Task: estimate the r2SCAN+U result for CaFeV(P2O7)2 [P1].
Answer: site-resolved magnetic moment (Fe) 3.40 μB and site-resolved magnetic moment (V) 0.81 μB

Task: estimate the r2SCAN+rVV10 result for (N₂H₆)(HPO₃F)₂ [C2/c].
Answer: volume per atom 9.5 Å³/atom

Task: estimate the r2SCAN+rVV10 result for LaCuPBr [R-3m].
Answer: absolute value of eQV_zz/h at the bromine nucleus 6.45 MHz and highest Br NQR frequency 3.23 MHz

Q: What does r2SCAN give for Ra₂YbSnO₆ [Fm3̄m]?
A: The density of states at the Fermi level with spin-orbit coupling is 0.28 per eV per atom.

Task: estimate the r2SCAN result for LuNi₄B [P6/mmm].
Answer: Lu 5d contribution to N(EF) in states per eV per Lu atom 0.26, Lu 4f contribution to N(EF) in states per eV per Lu atom 0.003, Ni 3d contribution to N(EF) in states per eV per Ni atom 0.36 and B 2p contribution to N(EF) in states per eV per B atom 0.24

Q: What does r2SCAN+rVV10 give for Cs₃Ag₂HgCl₉ [P3̄m1]?
A: The Ag 4d contribution to N(EF) in states per eV per Ag atom is 0.52, the Hg 5d contribution to N(EF) in states per eV per Hg atom is 0.079 and the Cl 3p contribution to N(EF) in states per eV per Cl atom is 0.23.

Task: estimate the r2SCAN result for Tm₂Pd₂Pb [P4/mbm].
Answer: ε1 at 633 nm -0.99 and imaginary part of the dielectric function at 633 nm 18

Q: What does r2SCAN give for CaHfZn17 [R3m]?
A: The Fermi-level density of states is 0.23 per eV per atom.

Q: What does r2SCAN give for Zr2NiRuBi2 [I-42d]?
A: The ΔEf is -0.54 eV per atom.

Q: What does r2SCAN with spin–orbit coupling give for Na₂SrV₄O₁₂ [P4/nbm]?
A: The valence-band spin-splitting energy is 0.00 meV, the valence-band spin-splitting constant is 0.00 eV Å, the conduction-band spin splitting Δc is 0.00 meV and the CB spin-splitting coefficient α is 0.00 eV Å.

Q: What does r2SCAN+rVV10 give for Cs₂Li₂UTe₄ [C2/m]?
A: The magnetic moment per atom is 0.00 Bohr magnetons per atom.

Task: estimate the r2SCAN+rVV10 result for RbMgScBr6 [P-31c].
Answer: E_above_hull 28 meV per atom, cohesive energy 3.63 eV per atom and volumetric mass density 3.44 g/cm³